First-principles data

crystal & symmetry & theory & calculated Eg [eV] \\
\hline
Y₂CoAs & No. 38 & DFT (r2SCAN) & 0.00 \\
lanthanum oxide fluoride (LaOF) & No. 62 & hybrid DFT (HSE06) & 6.50 \\
SiSeS & No. 46 & GW (G0W0@r²SCAN) & 4.19 \\
Ti₄MnRu₃ & No. 123 & DFT (r2SCAN) & 0.00 \\